{"compound": "amorphous Si3N4 with 4.3 NH2 and 4.3 NH per nm²", "system": "Mo(CO)6 adsorbed on a full inhibitor layer of CF3COOH (bound by CF3COOH + NH2* → C2O2F3* + NH3; 3.4 per nm²), 1.16 nm² cell", "method": "transition-state theory on ωB97M-V//r2SCAN+rVV10", "remark": "not checked against measurements; one patch of a glass that a learned potential made; the slab has a lower form; with estimated vibrations", "E_a(molecular desorption, 250 °C) in the Arrhenius rate law [eV]": 0.58, "log10 of the molecular desorption rate constant in s⁻¹ at 150 °C": 9.5, "log10 of the molecular desorption rate constant in s⁻¹ at 250 °C": 10.8, "log10 of the molecular desorption rate constant in s⁻¹ at 350 °C": 11.7}
{"compound": "Pt(111) (clean surface)", "system": "reaction MoO2Cl2 → MoO2Cl* + Cl* at a full inhibitor layer of 3-hexyne (bound by hexyne → C6H9* + ½ H2; 3.0 per nm²), less one molecule per cell,, 1.67 nm² slab cell, gas phase at 10 Pa", "method": "transition-state theory on rev-vdW-DF2//r2SCAN+rVV10", "remark": "not checked against measurements; from a constrained structure, not a true saddle; the product can fall back, so it assumes a further step that takes 1 s; with estimated vibrations", "log10 of the net rate per site in s⁻¹ at 250 °C, for this reaction in the absence of competing ones": -3.0, "log10 of the net rate per site in s⁻¹ at 400 °C, for this reaction in the absence of competing ones": -5.3, "log10 of the net rate per site in s⁻¹ at 550 °C, for this reaction in the absence of competing ones": -6.7}
{"compound": "magnesium- and silicon-codoped wurtzite AlN, with 16.7% and 16.7% of cation sites occupied, respectively", "system": "(0001) film, -1% epitaxial strain, one Al32Mg8Si8N48 SQS supercell", "method": "PBEsol", "remark": "the same calculation in r2SCAN+rVV10 missed its lab check", "k_t² [%]": 5.5}
{"compound": "isolated system of one neutral sodium atom and one neutral thallium atom", "system": "most stable electronic state found within the spin-unrestricted approach", "method": "scalar-relativistic r2SCAN", "net unpaired electron count at an internuclear distance of 2.2 Å": 2, "net unpaired electron count at an internuclear distance of 2.4 Å": 2, "net unpaired electron count at an internuclear distance of 2.6 Å": 2, "net unpaired electron count at an internuclear distance of 2.8 Å": 2}
{"compound": "freestanding Ga2O3 membrane with (010) faces and 10 cation layers, taken from the β polymorph (C2/m)", "system": "indexed with a = 12.2 Å, b = 3.0 Å, c = 5.8 Å, coverage of 4 H2O per 69 Å² on each surface", "method": "LDA on r2SCAN+rVV10 geometries", "remark": "not checked against measurements; sensitive to the arrangement of H", "vacuum-level difference ΔE_vac between the two sides (absolute value) [eV]": 0.00}
{"compound": "H_i near the interfaces of Hf0.5Zr0.5O2 with a SiO2 interlayer on Si(001)", "system": "1.5 Å into the amorphous Hf0.5Zr0.5O2 from interface 3, the second interface of SiO2 with Hf0.5Zr0.5O2, bonded to 1 O at charge +1, bonded to 1 Hf at charge -1", "method": "TASK", "remark": "one site in one model; shallow levels aren't counted", "equilibrium charge state at E_F = E_VBM of Si [e]": 1, "stable charge state at the Si CBM [e]": -1}
{"compound": "gaseous Ru(EtCp)(CO)", "system": "name: carbonyl(ethylcyclopentadienyl)ruthenium", "method": "B2GP-PLYP-D3(BJ)//ωB97X-D3(BJ)", "remark": "not checked against measurements; spin-contaminated", "VDE of the anion [eV]": 1.55}
{"compound": "a-TiO2 with an OH site density of 4.1 sites/nm²", "system": "tetrakis(dimethylamido)hafnium adsorbed on a full inhibitor layer of ethanol (bound by EtOH + OH* → C2H5O* + H2O; 4.1 per nm²), slab cell with a surface area of 1.46 nm²", "method": "transition-state theory on rev-vdW-DF2//r2SCAN+rVV10", "remark": "not checked against measurements; one patch of a glass that a learned potential made; with estimated vibrations", "E_a(molecular desorption, 250 °C) in the Arrhenius rate law [eV]": 1.26, "log10 of the molecular desorption rate constant in s⁻¹ at 150 °C": 7.9, "log10 of the molecular desorption rate constant in s⁻¹ at 250 °C": 10.8, "log10 of the molecular desorption rate constant in s⁻¹ at 350 °C": 12.7}
{"compound": "bare TiN(100)", "system": "reaction SiMe3(NHSiMe3) → SiMe3* + NHSiMe3* (SiMe3(NHSiMe3) = hexamethyldisilazane), 1.16 nm² cell", "method": "r2SCAN+rVV10", "remark": "this method missed its lab check on barriers; crowded by its periodic images", "transition-state energy relative to the adsorbed state [eV]": 1.36, "TS energy relative to separated reactants [eV]": 0.36}
{"compound": "Ir(111) with one fcc-bound O atom per four top-layer Ir atoms (2×2 periodicity)", "system": "F atom (in a molecule with no bond to the surface; bonded to Cl; F-Cl 1.66 Å) of intact adsorbed ClF3, 0.98 nm⁻² coverage", "method": "PBEsol ΔSCF on r2SCAN+rVV10 geometries", "remark": "its lab check passed, but had no case like this; partly dissociated, with a bond stretched by over 18%; at best metastable, as a reacted form is lower; a charge-transfer final state, so the main line may lie higher", "E_B(F 1s) (E_F = 0, calibrated to one experimental line) [eV]": 683.91}
{"compound": "amorphous phase of Si4O5N2", "system": "reaction Si-O + NH3 → Si-NH2 + H-O of one molecule with one Si-O bond, scissile bond of 1.65 Å chosen to give a low-energy transition structure, attacked Si center bearing 2 O and 2 N, departing O 2-fold coordinated by Si with a bond angle of 91°", "method": "transition-state theory on r2SCAN+rVV10", "remark": "not checked against measurements; a learned potential made the glass; may be several orders of magnitude too high; no tunnelling or back reaction", "decadic logarithm of the rate coefficient in s⁻¹ for a molecule in the site neighbouring the bond at 25 °C": 5.2, "log10 of the number of reactions per bond per second at 25 °C when equilibrated with the gas at 1 bar": 0.6}
{"compound": "C at the coincidence interface of Cu(111) with β-Si3N4(0001)", "system": "one solute atom per 0.50 nm², matched at 9:1 surface cells, rotated by 0°, Si3N4 strained by -0.3% and -0.3%", "method": "r²SCAN", "remark": "not checked against measurements; an idealized interface, with no sites tried inside the Si3N4; the conductor would break within itself first; the fracture surfaces are metastable", "energy to move a solute from an interstitial site in bulk Cu to the Cu fracture surface (negative if bound) [eV]": -0.64}
{"compound": "amorphous sp²-bonded BN", "method": "r2SCAN+rVV10", "remark": "the glass is a bond-switching model", "material density [g cm⁻³]": 2.14}
{"compound": "SiO2 glass of ordinary density modelled by the bond-switching method", "system": "reaction Si-O + HF → Si-F + H-O of one molecule with one Si-O bond, state: pre-reaction complex, site: one bond selected for low TS energy, length: 1.62 Å, attacked Si neighbours: 4 O, leaving O neighbours: 2 Si, bond angle at leaving O: 122°", "method": "r2SCAN+rVV10", "remark": "the glass is a bond-switching model", "distance of the departing oxygen atom from the attacked silicon atom [Å]": 1.63, "r(Si_attacked–F_molecule) [Å]": 2.94, "distance between the F of the molecule and the transferred H [Å]": 0.95, "distance between the leaving O and the transferred H [Å]": 2.19}
{"compound": "gaseous GeCl2(NMe2)2⁺", "system": "doublet, cation of: dichlorobis(dimethylamino)germane", "method": "ωB97X-D3(BJ)", "N–Ge–N interatomic angle [°]": 108}
{"compound": "amorphous HfO2 with 6.7 OH per nm²", "system": "reaction O-H* + hexyne → O-(hexyne·H)* (hexyne = 3-hexyne), 1.19 nm² cell", "method": "ωB97M-V//r2SCAN+rVV10", "remark": "r2SCAN+rVV10 missed its lab check on barriers; a lower path may exist; one patch of a glass that a learned potential made", "transition-state energy relative to the adsorbed state [eV]": 1.97, "TS energy relative to separated reactants [eV]": 0.93}
{"compound": "Sb2 on S-deficient monolayer MoS2 (freestanding, one S vacancy per 16 top S sites)", "system": "lowest-energy structure found, unreacted with the surface", "method": "r2SCAN+rVV10", "remark": "this method missed its lab check; each separated part has a vacancy of its own", "per-atom dissociation energy of the supported cluster into isolated adatoms [eV]": -0.83, "energy to remove one atom from the cluster as an isolated adatom [eV]": -1.67}
{"compound": "isolated system of one neutral boron atom and one neutral neon atom", "system": "lowest state found, E(AB) − E(A) − E(B)", "method": "scalar-relativistic Hartree-Fock", "remark": "not checked against measurements", "interatomic potential at 1.2 Å [eV]": 5.089, "interatomic potential at 1.3 Å [eV]": 3.818, "interatomic potential at 1.4 Å [eV]": 2.967, "interatomic potential at 1.5 Å [eV]": 2.341, "interatomic potential at 1.6 Å [eV]": 1.849, "interatomic potential at 1.8 Å [eV]": 1.122}
{"compound": "surface reaction CH3CH_ads → CH3C_ads + H_ads on RhAl(110), Al/Rh termination", "method": "harmonic transition-state theory on RPBE//rev-vdW-DF2", "log10(k_1/s⁻¹), forward step, T = 200 °C": 7.4, "log10(k_1/s⁻¹), forward step, T = 300 °C": 8.4, "log10(k_1/s⁻¹), forward step, T = 400 °C": 9.2, "log10 of the reverse rate constant in s⁻¹ at 300 °C, per site at unit coverages": 5.1}
{"compound": "CHC* dissociation into CH* and C* on Cu(111)", "method": "RPBE//rev-vdW-DF2", "remark": "the saddle has no imaginary mode on a rigid slab", "transition-state energy relative to the adsorbed reactant [eV]": 2.84}
{"compound": "CH3O adlayer on the Si-terminated Mo3Si(110) surface", "system": "lateral cell area: 1.35 nm²", "method": "rev-vdW-DF2", "remark": "not checked against measurements; the surface itself rearranges; at best metastable in rev-vdW-DF2", "average formation energy ΔE_form per adsorbed species at 12.6 adsorbates/nm², with gaseous CH4, H2O and H2 as references [eV]": 0.90}
{"compound": "a-Ta2O5 with an OH site density of 4.7 sites/nm²", "system": "reaction O-H* + Hf(NO3)4 → O-Hf(NO3)3* + HNO3, slab cell with a surface area of 1.27 nm²", "method": "optB88-vdW//r2SCAN+rVV10", "remark": "r2SCAN+rVV10 missed its lab check on barriers; one patch of a glass that a learned potential made; the saddle may be that of another motion; the slab has a lower form", "transition-state energy relative to the adsorbed state [eV]": 1.24, "TS energy relative to separated reactants [eV]": -1.19}
{"compound": "Ru(0001) (clean surface)", "system": "reaction [C2H5S]* + HfCl4 → Cl* + [C2H5S]HfCl3 at a full inhibitor layer of ethanethiol (bound by EtSH → C2H5S* + ½ H2; 6.3 per nm²), 1.57 nm² slab cell, gas phase at 10 Pa", "method": "transition-state theory on r2SCAN+rVV10", "remark": "not checked against measurements; from a constrained structure, not a true saddle; with estimated vibrations", "log10 of the net rate per site in s⁻¹ at 150 °C, for this reaction in the absence of competing ones": -16.3, "log10 of the net rate per site in s⁻¹ at 250 °C, for this reaction in the absence of competing ones": -13.3, "log10 of the net rate per site in s⁻¹ at 350 °C, for this reaction in the absence of competing ones": -11.3}
{"compound": "InP", "system": "diffusion of the Al_{In}-V_{In} complex, path: the lowest for long-range travel, charge -3", "method": "r²SCAN", "remark": "this method missed its lab check", "migration volume (positive if pressure raises the barrier) [Å^3]": -3.4, "strain derivative of the migration barrier for biaxial strain in the (001) plane (tensile positive), minimum over orientations [meV/%]": -42, "maximum ∂E_m/∂ε_biax over orientations, (001) plane, tensile strain positive [meV/%]": 123, "lowest (signed) strain coefficient of the migration energy among orientations, under uniaxial tension along [110] [meV/%]": -21, "upper limit over orientations of the slope of hopping barrier versus tensile strain, uniaxial loading along [110] [meV/%]": 70}
{"compound": "W(110) (clean surface)", "system": "HfCl4 adsorbed on a full inhibitor layer of butanoic acid (bound by nPrCOOH → C4H7O* + O* + ½ H2; 4.0 per nm²), slab cell with a surface area of 1.48 nm²", "method": "transition-state theory on rev-vdW-DF2//r2SCAN+rVV10", "remark": "not checked against measurements; with estimated vibrations", "E_a(molecular desorption, 250 °C) in the Arrhenius rate law [eV]": 0.80, "log10 of the molecular desorption rate constant in s⁻¹ at 150 °C": 8.2, "log10 of the molecular desorption rate constant in s⁻¹ at 250 °C": 10.1, "log10 of the molecular desorption rate constant in s⁻¹ at 350 °C": 11.3}
{"compound": "CaZn5", "space_group": "No. 191", "method": "LAK", "remark": "not checked against measurements", "Fermi surface area (both spin channels included) [Å⁻²]": 25.2, "v_F (Fermi-surface average) [×10⁵ m/s]": 9.85, "DOS at E_F [states/(eV atom)]": 0.299}
{"compound": "removal of one hydrogen atom from an isolated AlH2Cl molecule to leave AlHCl", "method": "r2SCAN-D4//ωB97X-D3(BJ)", "remark": "not checked against measurements", "bond cleavage energy at 0 K [eV]": 3.38}
{"compound": "reactant complex of the gas-phase reaction HfCp2Cl2 + Si(OH)2(OSiH3)2 → Hf(OSi(OH)(OSiH3)2)CpCl2 + CpH", "system": "singlet; second reactant: a molecular model of a geminal silanol; surface modeled: silica", "method": "ωB97X-D3(BJ)", "Hf–C separation for the bond that undergoes scission in the reaction [Å]": 2.48, "Hf–C Mayer BO (bond cleaved in the reaction)": 1.89, "H–O separation for the bond that undergoes scission in the reaction [Å]": 0.97, "H–O Mayer BO (bond cleaved in the reaction)": 0.88, "separation of the hafnium and oxygen atoms between which the reaction forms a bond [Å]": 4.28, "Mayer bond order of the Hf–O bond formed in the reaction": 0.00}
{"compound": "splitting of SiCl2N(CH3)2* into N(CH3)2* and SiCl2* on the tetragonal WSi2(112) surface with silicon as the outermost layer", "method": "harmonic transition-state theory on r2SCAN+rVV10//rev-vdW-DF2", "remark": "the same calculation in rev-vdW-DF2 missed its lab check on barriers", "log10(k_1/s⁻¹), forward step, T = 200 °C": 9.0, "log10(k_1/s⁻¹), forward step, T = 300 °C": 9.7, "log10(k_1/s⁻¹), forward step, T = 400 °C": 10.2, "log10 of the reverse rate constant in s⁻¹ at 300 °C, per site at unit coverages": 9.3}
{"compound": "GaN", "system": "Cl at the N position, under the most favourable growth conditions for the dopant, Δμ_Cl = -1.82 eV and Δμ_N = -1.3 eV relative to the elemental phases", "method": "r2SCAN with HSE06 band edges", "remark": "not converged with the cell's size; not checked against measurements", "E_form at the VBM (q = +2) [eV]": -1.33, "formation energy (E_F = E_g/2) [eV]": 1.88}
{"compound": "otherwise H-covered 4H-SiC(000-1)", "system": "reaction Cl* + H* → HCl(g) (recombinative desorption) at two neighbouring top atoms (C-Cl and C-H), 0.98 nm² cell", "method": "RPBE//r2SCAN+rVV10", "remark": "r2SCAN+rVV10 missed its lab check on barriers; its electronic state is in doubt; the saddle may be that of another motion", "E_act [eV]": 3.09, "reverse barrier height with respect to an intermediate [eV]": 0.01}
{"compound": "LaPtGe", "space_group": "No. 109", "system": "structure optimized with r2SCAN", "method": "PBEsol + Boltzmann transport with a constant mean free path", "remark": "not checked against measurements", "orbital magnetoresistance with the field perpendicular to the current (three-axis average, field × mean free path = 100 T nm) [%]": 1.4, "orbital magnetoresistance with the field perpendicular to the current (three-axis average, field × mean free path = 1000 T nm) [%]": 42, "orbital Δρ_∥/ρ_0 averaged over three axes at Bℓ = 100 T·nm [%]": 0.35, "orbital Δρ_∥/ρ_0 averaged over three axes at Bℓ = 1000 T·nm [%]": 9.3}